Simulation summary

## polar orthorhombic (Pca21) ZrO2 with Sn on 6.25% of the cation sites, (111) film at 0% biaxial strain, one quasi-random Zr30Sn2O64 cell, single domain, axis 1 the long one and 3 along the polarization as counted from fluorite
PBEsol results
remark: not checked against measurements
C44: 81 GPa
C55: 78 GPa
C66: 117 GPa

## cation–anion codoped Pca2₁ HfO2 (Al on 6.25% of cation sites, H on 3.12% of anion sites), fully relaxed, one Hf30Al2O62H2 special quasirandom structure (SQS), single-domain, x_1 along the long axis and x_3 along P, with P referenced to fluorite
HSE06 results
remark: not checked against measurements
C44: 97 GPa
C55: 74 GPa
C66: 120 GPa

## Pca2₁ Hf0.5Zr0.5O2 with Sc on 6.25% and P on 6.25% of the cation sites, fully relaxed, one Hf14Zr14Sc2P2O64 special quasirandom structure (SQS), single-domain, x_1 along the long axis and x_3 along P, with P referenced to fluorite
PBEsol results
remark: not checked against measurements; linear only in small strains
C44: 77 GPa
C55: 67 GPa
C66: 101 GPa

## polar orthorhombic (Pca21) HfO2 with Mg on 6.25% of the cation sites and compensating vacancies on 3.12% of the O sites, (111) layer strained biaxially by -2%, random alloy modelled by a single Hf30Mg2O62 SQS, no domain walls, long axis as 1 and polarization direction as 3, fluorite taken as the nonpolar reference
PBEsol results
remark: not checked against measurements
C44: 79 GPa
C55: 83 GPa
C66: 107 GPa

## polar orthorhombic (Pca21) HfO2 with Lu on 6.25% of the cation sites and compensating vacancies on 1.56% of the O sites, (111) layer strained biaxially by -2%, random alloy modelled by a single Hf30Lu2O63 SQS, no domain walls, long axis as 1 and polarization direction as 3, fluorite taken as the nonpolar reference
PBEsol results
remark: not checked against measurements
C44: 87 GPa
C55: 90 GPa
C66: 127 GPa

## Pca2₁ HfO2 with Y on 3.12% and P on 3.12% of the cation sites, fully relaxed, one Hf30YPO64 special quasirandom structure (SQS), single-domain, x_1 along the long axis and x_3 along P, with P referenced to fluorite
r2SCAN+rVV10 results
remark: not checked against measurements
C44: 91 GPa
C55: 85 GPa
C66: 125 GPa

## Sr-doped, O-deficient Pca2_1 ZrO2 with Sr on 3.12% of cation sites and O vacancies on 1.56% (charge-compensating) plus 3.12% (uncompensated) of the O sites, fully relaxed, one Zr31SrO61 special quasirandom structure (SQS), single-domain, x_1 along the long axis and x_3 along P, with P referenced to fluorite
HSE06 results
remark: not checked against measurements
C44: 81 GPa
C55: 71 GPa
C66: 103 GPa

## polar orthorhombic (Pca21) ZrO2 with Mg on 6.25% of the cation sites and Ta on 12.5% of the cation sites, stress-free, one quasi-random Zr26Ta4Mg2O64 cell, single domain, axis 1 the long one and 3 along the polarization as counted from fluorite
LDA results
remark: not checked against measurements
C44: 81 GPa
C55: 85 GPa
C66: 122 GPa

## Pca2₁ HfO2 with Ba on 3.12% and Mo on 3.12% of the cation sites, fully relaxed, one Hf30BaMoO64 special quasirandom structure (SQS), single-domain, x_1 along the long axis and x_3 along P, with P referenced to fluorite
LDA results
remark: not checked against measurements
C44: 90 GPa
C55: 91 GPa
C66: 129 GPa

## Sr-doped, O-deficient Pca2_1 HfO2 with Sr on 3.12% of cation sites and O vacancies on 1.56% (charge-compensating) plus 3.12% (uncompensated) of the O sites, fully relaxed, one Hf31SrO61 special quasirandom structure (SQS), single-domain, x_1 along the long axis and x_3 along P, with P referenced to fluorite
PBEsol results
remark: not checked against measurements
C44: 84 GPa
C55: 81 GPa
C66: 116 GPa

## polar orthorhombic (Pca21) Hf0.5Zr0.5O2 with Sr on 6.25% of the cation sites and compensating vacancies on 3.12% of the O sites, (001) film at +2% biaxial strain, one quasi-random Hf15Zr15Sr2O62 cell, single domain, axis 1 the long one and 3 along the polarization as counted from fluorite
r2SCAN+rVV10 results
remark: not checked against measurements
C44: 80 GPa
C55: 60 GPa
C66: 85 GPa

## polar orthorhombic (Pca21) Hf0.5Zr0.5O2 with Gd on 12.5% of the cation sites, Si on 6.25% of the cation sites and compensating vacancies on 3.12% of the O sites, stress-free, one quasi-random Hf13Zr13Gd4Si2O62 cell, single domain, axis 1 the long one and 3 along the polarization as counted from fluorite
PBEsol results
remark: not checked against measurements; a more distorted form of the stress-free polar phase is lower
C44: 60 GPa
C55: 59 GPa
C66: 89 GPa